Computed values

Crystal & Case & Method & Remark & Result \\
\hline
amorphous InGaZnO$_{4}$ with a low mass density of 5.53 g cm⁻³ & O atom (bonded to 1 Ga and 3 Zn at 1.91 to 2.19 Å), melt-quench model no. 5, without defects & r²SCAN & such values missed their lab check; a learned potential made the glass & ¹⁷O quadrupole coupling constant (C_Q) 4.24 MHz; quadrupolar asymmetry parameter η$_{Q}$ 0.28 \\
(101) face of alpha-cristobalite SiO$_{2}$ carrying 4.9 hydroxyls per square nanometre as single silanols & S atom (in HHfI2S; bonded to H and Hf; accepting an H bond from O) of the adsorbed product of the step O-HfI3* + H2S → O-HfI2(SH)* + HI (earlier: HfI4 binds at O-H and loses I as HI), areal coverage of 0.61 per square nanometer & r²SCAN ΔSCF on r²SCAN+rVV10 geometries & not checked against measurements; the product may have lower forms & S 2p3/2 binding energy shift relative to S bonded to 2 H in gas-phase H$_{2}$S -2.30 eV; S 2p3/2 BE shift, initial-state part (reference: S bonded to 2 H in gas-phase H$_{2}$S) -0.27 eV; S 2p3/2 BE shift due to final-state effects, referenced to S with 2 bonded H neighbors in H$_{2}$S vapor -2.03 eV \\